DFT results

Mn3NP (Cmcm), spins ferromagnetic / DFT-PBEsol / net moment 1.10 μB per atom
CoRhMnSi (F-43m), -3% biaxial strain in the (001) plane / DFT-r2SCAN / net moment 1.25 μB per atom
NiPtCo6 (C2/m) / BEEF-vdW / net moment 1.39 μB per atom
CoMnGe (P63/mmc) / HISS / net moment 1.50 μB per atom [experiment: saturation moment per atom = 0.92 μB (Ni2In type)]